When Hf1 Ru2 Si1 (Fm3̄m) is calculated with r²SCAN, the volume is 15 Å³ per atom.